Computed values

Zn₄KP₃ (R3̄m), temperature: 300, doping: 20
functional: DFT (r2SCAN)
conductivity mass with 10²⁰ electrons per cm³ at 300 K: 0.36 mₑ
complexity factor with 10²⁰ electrons per cm³ at 300 K: 14.5
peak power factor with electrons at 300 K for 10 fs: 34.3 μW/(cm K²)
peak power factor with electrons at 300 K for 10 fs along the best axis: 50.1 μW/(cm K²)
ratio of the best axis's peak power factor with electrons at 300 K to the worst axis's at that doping: 17.0
conductivity mass with 10²⁰ holes per cm³ at 300 K: 0.56 mₑ